Q: What does rev-vdW-DF2 give for Zr(cyclo[C(CH2)CHCHCHCH])(MeCp) adsorbed on Al-terminated D023-ZrAl3(110)?
A: The Bader charge on the adsorbate (net) is -0.70 e, the Δφ on adsorption at 2.45 nm² per adsorbate is -0.47 eV and the maximum harmonic vibrational wavenumber of the adsorbate is 3192 cm-1.

Task: estimate the r2SCAN result for polar o-ZrO₂ with 12.5% of the cations replaced by Ti (ε = -2% (biaxial), (111) film, Zr₂₈Ti₄O₆₄ SQS supercell, uniform P reversal, spacer and polar layers trading places) (remark: the same calculation in r2SCAN+rVV10 missed its lab check; real films switch at far lower fields).
Answer: E_c,int from the path's maximum slope, forward direction 6.1 MV/cm and theoretical intrinsic coercivity from the steepest slope of the polarization-reversal path, backward 6.0 MV/cm

Q: What does PBEsol ΔSCF on r2SCAN+rVV10 geometries give for a surface O atom (bonded to 3 Ru, and to Si of the adsorbate; 0.1 Å above the adsorbate-free surface's top heavy atom) beside intact adsorbed SiBr4 on Ru(0001), with a quarter layer of O in hcp hollows (2×2) (coverage 0.99 per nm²) (remark: its lab check passed, but had no case like this; at best metastable, as a reacted form is lower)?
A: The O 1s BE (vs. E_F, one-point calibration to experiment) is 531.72 eV.

Q: What does r2SCAN+rVV10 give for the reaction O-H* + O-Zr(NEt2)3* → (O)2Zr(NEt2)2* + HNEt2 (later ligand exchange; following O-H* + Zr(NEt2)4 → O-Zr(NEt2)3* + HNEt2; the grafted Zr is bonded to two O of the surface) on hydroxylated ZrO₂(1̄11) of the monoclinic phase, with 4.5 bridging OH groups per nm² (cell area 1.33 nm²) (remark: not checked against measurements)?
A: The ΔE_r (to separated products, best site found) is 0.72 eV and the ΔE to the adsorbed products (before desorption) is 0.73 eV.

Task: estimate the r2SCAN result for Sn-doped Σ3 (112)[11̄0] symmetric tilt grain boundary of fcc Ir (solute concentration at the boundary of 1 atom/0.72 nm²) (remark: this method missed its lab check).
Answer: solute binding energy at the most stable site relative to a substitutional site in bulk Ir, negative if bound -0.59 eV

Q: What does BEEF-vdW on rev-vdW-DF2 geometries give for an ordered monolayer of the alkene C20H40 (C-H* + R-CH=CH2 → C-CH2CH2R*, R = octadecyl) on diamond(111), with one H on each top C atom (5.21 molecules per nm², 2 per cell) (remark: this kind of calculation missed its lab check; such changes were mostly too negative)?
A: The coating-induced vacuum level shift without band bending is -0.43 eV.

Q: What does r2SCAN on r2SCAN+rVV10 geometries give for a C atom (in C4H11O2Si; bonded to 3 H and C; one of 2 alike) of the adsorbed product of the step O-Si(OEt)3* → O-SiH(OEt)2* + MeCH=O (earlier: Si(OEt)4 binds at O-H and loses OEt as EtOH) on α-cristobalite SiO2(101) with 4.9 single silanols per nm² (coverage 0.61 per nm²) (remark: the product may have lower forms)?
A: The Bader effective charge of carbon in the ground state is 0.02 e, the Bader atomic charge q(C) in the core-hole final state, hole charge counted is -1.08 e, the adsorbate's uptake of Bader electrons in response to core ionisation (overstates the charge transfer) is 0.06 and the difference between the highest and lowest initial-state C 1s shifts of like atoms is 0.06 eV.

Task: estimate the rev-vdW-DF2 result for an ordered monolayer of the thiol C12H26S (R-SH → RS* + ½ H2, R = dodecyl) on (0001) face of bare titanium (packing density 5.39 molecules/nm², 2 per supercell) (remark: r2SCAN+rVV10's magnetism here may be an artefact; without spin, though the layer may be magnetic).
Answer: no. of gauche bonds in tails 0 per cell, average number of bonds between adsorbate and surface, N_b 4 per molecule and mean d(S_mol–Ti_surf) 2.54 Å